DFT results

Ir3Se2Br5 (No. 143); HSE06; theoretical band gap: 1.96 eV
LiNi2OsO6 (No. 31); r2SCAN; theoretical band gap: 0.00 eV
Cs3CoF5 (No. 215); HSE06; theoretical band gap: 4.55 eV
SrCaMg2Si2 (P4/nmm); HSE06; theoretical band gap: 0.17 eV
FeB2O4 (No. 5); r2SCAN+U; theoretical band gap: 3.09 eV
UWB4 (Cmmm); r2SCAN; theoretical band gap: 0.00 eV
LiSbS2 (No. 166); HSE06; theoretical band gap: 1.44 eV
CsK2Sb (No. 225); HSE06; theoretical band gap: 1.77 eV [experimental value: band gap 1.0 eV (cubic, AlCu2Mn type, p-type)]